First-principles data

Within DFT (LDA), the neutral palladium self-interstitial (Pd_i) in half-Heusler PdSbY [F-43m] (24-atom cell, chemical potentials of the pure elements) (remark: doubtful: it includes the strain energy of another functional's geometry) is found to have a formation energy of 0.06 eV.
Within r2SCAN+D3(BJ), W3S4Se2 [Cm] is found to have an average interlayer spacing of 6.315 Å.
Within HSEsol, the (100) facet of Hf2KLaO6 [Imm2] (11.7 Å thin film) is found to have a CBM depth below vacuum of 1.70 eV.
The (110) facet of ordered Si0.5Ge0.5O2 [I41md] (6.5 Å thin film) was studied in DFT-r2SCAN, where its calculated band gap equals 3.72 eV.
Within mBJ, Al5N6Sc [P31m] (remark: doubtful) is found to have a m_h* (harmonic average over directions) of 1.605 mₑ.
The (10-10) facet of InN3Sc2 [P-3m1] (8.4 Å thin film) was studied in DFT (LDA), where its E_vac − E_VBM equals 4.12 eV.
Within DFT-PBE, the (010) surface of ZrTiSi4 [P21/m] (5.4 Å film) is found to have an E_surf of 1.65 J m-2.
Within WC, K4Na4AsPCl2 [Pm] is found to have a volume per atom of 28.7 Å3/atom.